Calculated properties

[DFT (r2SCAN)] Y₃AuZn₂ in #123: unit-cell parameter a = 3.574 Å, cell length c = 10.67 Å, density ρ = 7.239 g/cm³, mean nearest-neighbour distance = 3.076 Å, min. internuclear distance = 3.059 Å
[DFT-PBEsol] Cs₂SbSnH in #2, Si at the Sb position (Si_Sb), 1 in 6: unit-cell parameter a = 4.480 Å, b-axis lattice constant = 7.322 Å, cell length c = 11.48 Å, average nearest-neighbor distance at the 2-coordinate dopant site = 2.671 Å, lattice volume change on a per-atom basis = -1.076 %